{"formula": "CaMg2CdTe2Se2", "sg": "I4/mmm, no. 139", "xc": "DFT (PBEsol)", "incompressibility [GPa]": 54}
{"formula": "Fe3Al2Si3", "sg": "P-1, no. 2", "case": "Hg_{Al} center (15-fold site), 1 in 8", "xc": "DFT (r2SCAN)", "ΔE_sub [eV]": 2.62}
{"formula": "Zr5Se8", "sg": "R-3m", "xc": "BLYP", "electronic density of states near the Fermi level (within about 0.4 eV) [states/eV per atom]": 0.459}
{"formula": "TaNb2Mo3", "sg": "Cmmm, no. 65", "xc": "PET-OMat-S (machine-learned potential)", "remark": "without LO-TO splitting", "maximum zone-center phonon frequency (no LO-TO splitting) [cm⁻¹]": 228}
{"formula": "Ta2Ti2Cu3", "sg": "P3m1, no. 156", "xc": "DFT (PBEsol)", "heat of formation [eV per atom]": -0.04}
{"formula": "V2MoAu", "sg": "P4/mmm, no. 123", "case": "neutral vanadium on the molybdenum site, 32-atom cell", "xc": "mBEEF", "electronic density of states near the Fermi level (within about 0.4 eV) [states/eV per atom]": 1.065}
{"formula": "Zr2NiS4", "sg": "Cm, no. 8", "case": "Ni_{S}^0 center (site 2 of 4), 35-atom cell", "xc": "hybrid DFT (HSE06)", "calculated largest spacing between adjacent energy levels near the Fermi level [eV]": 0.911, "calculated E_LUMO − E_HOMO [eV]": 0.911}
{"formula": "LaNiSb", "sg": "P6_3/mmc, no. 194", "case": "Si_{Sb} center, 1 in 8", "xc": "hybrid DFT (HSE06)", "ΔE_sub [eV]": 0.91}
{"formula": "MgLaY(1 0 0) surface", "sg": "I4mm, no. 107", "case": "7.5 Å film", "xc": "DFT (PBEsol)", "work function Φ [eV]": 3.04}
{"formula": "Cs2CdNiF6", "sg": "Fm-3m", "xc": "hybrid DFT (HSE06)", "remark": "not the ground state", "calculated largest spacing between adjacent energy levels near the Fermi level [eV]": 5.553, "calculated E_LUMO − E_HOMO [eV]": 5.553, "largest local magnetic moment (spin contribution) [Bohr magnetons]": 1.808}
{"formula": "Hf6PtIn2", "sg": "P-62m", "case": "neutral Hf-on-In antisite, 27-atom cell, from the pure elements", "xc": "hybrid DFT (HSE06)", "remark": "doubtful: it includes the strain energy of another functional's geometry", "E_f [eV]": 0.83}
{"formula": "Ba3Sn2O7", "sg": "I4/mmm, no. 139", "case": "vanadium substitutional on tin, 1 in 4", "xc": "DFT (PBEsol)", "ΔE_sub [eV]": -1.95}
{"formula": "NbSi2", "sg": "P3_112, no. 151", "case": "N_{i}^0 center, 27-atom cell, Si-rich", "xc": "WC", "remark": "doubtful: it includes the strain energy of another functional's geometry", "E_f [eV]": 1.11}
{"formula": "Cs3MoO3F3", "sg": "R3, no. 146", "case": "Cl_{O} center, 1 in 9", "xc": "DFT (PBEsol)", "remark": "doubtful: differences from other cells or methods may come from unequal k-meshes, smearings or other settings", "largest local magnetic moment (spin contribution) [Bohr magnetons]": 0.474}
{"formula": "Pd3NiCu2", "sg": "P4/mmm, no. 123", "xc": "DFT (r2SCAN)", "calculated bandgap [eV]": 0.00}
{"formula": "CaPd6As4", "sg": "P-6m2, no. 187", "case": "v_{Pd}^0 center (11-fold site), 33-atom cell, from the pure elements", "xc": "PET-OMAD-S (machine-learned potential)", "E_f [eV]": 0.92}